Simulation summary

MgO (Fm-3m), +0.8% biaxial strain in the (001) plane / GGA-PBEsol / conduction-band effective mass 0.34 mₑ
CoSbS (P213), -1.5% uniaxial strain along [001] / LDA / conduction-band effective mass 4.32 mₑ
Sc5InN6 (P2/m), +1.6% biaxial strain in the (001) plane / r²SCAN / conduction-band effective mass 0.33 mₑ
Pb2HfTiO6 (P4mm), +2% biaxial strain in the (001) plane / GGA-PBEsol (remark: doubtful) / conduction-band effective mass 0.31 mₑ
Ga4AlAs5 (I-4) / GGA-PBEsol / conduction-band effective mass 0.03 mₑ
ScTaO4 (Cmmm) / GGA-PBE (remark: doubtful) / conduction-band effective mass 0.87 mₑ
RbYTiO4 (I4mm) / GGA-PBEsol (remark: doubtful) / conduction-band effective mass 1.07 mₑ
Al3PAs2 (Imm2) / GGA-PBEsol (remark: doubtful) / conduction-band effective mass 0.31 mₑ